1. cubic V-Os compound VOs (space group #221): r2SCAN per-atom electron population of the occupied V(3d) states 3.8, barycentre of the filled part of the V 3d band referenced to the Fermi energy -3.02 eV, per-atom electron population of the occupied Os(5d) states 7.0, barycentre of the filled part of the Os 5d band referenced to the Fermi energy -3.92 eV
2. orthorhombic lithium neodymium rhenium nitride (Li2NdReN4) (space group #31): r2SCAN ΔEf -0.93 eV per atom
3. orthorhombic V-Mo-Rh-Pt compound VMoRhPt (space group #47): r2SCAN nearest-neighbour Rh–Pt distance 2.70 angstrom, nearest-neighbour V–Mo distance 2.70 angstrom
4. orthorhombic Sc-Nb-Pd-Sn compound ScNbPd2Sn2 (space group #31): r2SCAN rigidity modulus 56.3 GPa, Young's modulus of elasticity 147 GPa, Poisson's ratio ν 0.31, volumetric mass density 7.89 g/cc, K 126 GPa, Ranganathan–Ostoja-Starzewski anisotropy index 0.14
5. ScFeGeH (space group P4/nmm): r2SCAN ΔEf -0.55 eV per atom
6. tetragonal Bi2IO4Tm (space group #123): r2SCAN rigidity modulus 43.4 GPa, Young's modulus of elasticity 109 GPa, Poisson's ratio ν 0.26, volumetric mass density 8.88 g/cc, K 68.4 GPa, Ranganathan–Ostoja-Starzewski anisotropy index 1.3
7. monoclinic calcium rhodium arsenide (Ca2RhAs2) (space group #12): r2SCAN elastic constant C46 2.8 GPa
8. Li3Pa3Se8 (space group R-3m): r2SCAN+rVV10 mean atomic volume 27.3 Å3/atom
9. monoclinic nickel americium oxide (Ni4AmO8) (space group #12): r2SCAN+U Nv at 300 K 5.3e+19 cm^-3, valence-band separation Ev1 − Ev2 within the VBM spin channel 0.08 eV, energy spacing ΔE between the α- and β-spin valence-band tops 1.15 eV
10. monoclinic As5FY6 (space group #12): r2SCAN N(EF) 0.29 per eV per atom
11. monoclinic GdO8RbSe2 (space group #12): r2SCAN mean atomic volume 18.7 Å3/atom
12. tetragonal Ti-Mo compound Ti4Mo (space group #87): r2SCAN N(EF) 1.37 per eV per atom